{"compound": "AgTaS3", "space_group": "Cmcm, no. 63", "system": "(011) surface plane, S termination above S", "method": "r²SCAN", "directionally averaged tensile surface stress [N/m]": 1.6}
{"compound": "Rb2MoO2F4", "space_group": "Ama2", "system": "V on Mo's site", "method": "HSE", "charge-state transition level (1+/0) referenced to the VBM [eV]": 1.95, "charge-state transition level (1+/0) under the CBM [eV]": 3.16, "charge-state transition level (0/1-) referenced to the VBM [eV]": 2.35, "charge-state transition level (0/1-) under the CBM [eV]": 2.77}
{"compound": "B2 RuGa", "system": "(110) surface plane, RuGa termination above RuGa", "method": "r²SCAN", "surface energy per unit area [J m⁻²]": 1.89}
{"compound": "YbPdGa", "space_group": "Pnma", "system": "(101) surface, ending in PdGa over Ga", "method": "r²SCAN", "change in distance of the outermost Pd atoms from the slab midplane on relaxation [Å]": -0.21, "change in distance of the outermost Ga atoms from the slab midplane on relaxation [Å]": -0.20}
{"compound": "Bi10Se3", "space_group": "R-3m, no. 166", "system": "(01-12) surface plane, Se termination above Bi, Bi, Bi and Bi", "method": "r2SCAN+rVV10", "directionally averaged tensile surface stress [N/m]": 1.0}
{"compound": "BaGeTeO6", "space_group": "P312, no. 149", "system": "tellurium-site vacancy (VTe)", "method": "r2SCAN with HSE06 band edges", "charge-state transition level (3-/4-) referenced to the VBM [eV]": 4.48, "charge-state transition level (3-/4-) under the CBM [eV]": 0.54}
{"compound": "LiTiF5", "space_group": "C2/c, no. 15", "system": "aluminum atom occupying a titanium lattice site (AlTi)", "method": "r2SCAN with HSE06 band edges", "remark": "further charges may be stable", "charge-state transition level (0/1-) referenced to the VBM [eV]": 3.44, "charge-state transition level (0/1-) under the CBM [eV]": 2.93}
{"compound": "BaSrZnAl", "space_group": "R3m, no. 160", "method": "r2SCAN+rVV10", "net magnetic moment μ [μB per atom]": 0.20}
{"compound": "ZrMo2O8", "space_group": "C2/m", "system": "Mo and Zr on each other's sites, charge: 0", "method": "r2SCAN+rVV10", "formation energy of a close antisite pair [eV]": 2.65}
{"compound": "diaspore (AlO(OH))", "space_group": "Pnma, no. 62", "system": "neutral aluminum-site vacancy (VAl), Al-rich limit", "method": "r²SCAN", "energy of formation with atoms fixed at their unrelaxed positions [eV]": 14.70, "variation of the total magnetic moment [Bohr magnetons]": 1}
{"compound": "4H-SiC", "system": "cadmium atom occupying a carbon lattice site (CdC), 2b position, fractional coordinates 1/3, 2/3, 0.44", "method": "DD-RSH-CAM", "remark": "further charges may be stable", "charge-state transition level (1+/0) referenced to the VBM [eV]": 2.02, "charge-state transition level (1+/0) under the CBM [eV]": 1.34, "charge-state transition level (0/1-) referenced to the VBM [eV]": 2.79, "charge-state transition level (0/1-) under the CBM [eV]": 0.56, "charge-state transition level (1-/2-) referenced to the VBM [eV]": 3.21, "charge-state transition level (1-/2-) under the CBM [eV]": 0.15}
{"compound": "HgGa4Sb4Se", "space_group": "R3m", "method": "r2SCAN+rVV10", "heat of formation [eV per atom]": -0.23}
{"compound": "Zn3BeO4", "space_group": "Pmn21, no. 31", "system": "zinc-site vacancy (VZn), on the 2a site, fractional coordinates 0, 0.15, 0", "method": "r2SCAN with HSE06 band edges", "zero-phonon line (ZPL) for electron capture at q = -1 [eV]": 1.81, "lattice relaxation energy for electron capture by the -1 charge state [eV]": 0.78, "mean phonon energy ħω for electron capture at q = -1 [meV]": 71, "lower bound on the Huang–Rhys factor S for electron capture in charge state -1": 11.0, "classical barrier for nonradiative electron capture in the -1 charge state [eV]": 0.34, "Eem (radiative e⁻ capture, initial charge -1) [eV]": 1.03}
{"compound": "ScV3O9", "space_group": "C2/c, no. 15", "system": "(10-1) surface plane, a half-occupied layer of O termination above VO, O and O", "method": "r²SCAN", "change in distance of the outermost O atoms from the slab midplane on relaxation [Å]": 0.82}
{"compound": "Li2PdBr6", "space_group": "P-31m", "method": "r2SCAN+rVV10", "exfoliation energy [meV Å⁻²]": 11.4, "E_exf per atom [meV per atom]": 46, "interlayer binding energy for an energetically more favourable stacking [meV Å⁻²]": 13.7, "monolayer IP [eV]": 7.44}
{"compound": "Bi6ZrO12", "space_group": "R-3, no. 148", "system": "(10-11) surface plane, BiO termination above O", "method": "r²SCAN", "work function Φ [eV]": 5.10}